Computed values

Ni3RhTe8 in R-3
functional: r2SCAN meta-GGA
formation energy: -0.23 eV/atom

In₂Se₅ in P2₁2₁2₁, no. 19
functional: r²SCAN+rVV10
formation energy: -0.45 eV/atom

Be₂InTaN₄ in I4̄2m, no. 121
functional: r²SCAN+rVV10
formation energy: -0.85 eV/atom

LiLa2FeO6 in R-3
functional: r²SCAN+rVV10
formation energy: -2.85 eV/atom

PrTi₂Al₂₀ in Fd3̄m, no. 227
functional: r2SCAN meta-GGA
formation energy: -0.24 eV/atom

Ba₃Ca₂Ge₃ in Cmcm, no. 63
functional: r2SCAN meta-GGA
formation energy: -0.62 eV/atom

CsLiZn₁₂Al₂ in Cm, no. 8
functional: r²SCAN+rVV10
formation energy: -0.01 eV/atom

KAu₄In₂ in I4/mmm, no. 139
functional: r2SCAN meta-GGA
formation energy: -0.26 eV/atom

Mg₃Rh₄Hg₂H in I4/mmm, no. 139
functional: r2SCAN meta-GGA
formation energy: -0.30 eV/atom

Ba₂Sn₃O₈ in C2/m, no. 12
functional: r2SCAN meta-GGA
formation energy: -2.28 eV/atom

GeH₆C₂P₂O₆ in P6₃, no. 173
functional: r²SCAN+rVV10
formation energy: -1.24 eV/atom

Tl₃Mg₂Nb₃O₁₄ in R3̄m, no. 166
functional: r2SCAN meta-GGA
formation energy: -2.15 eV/atom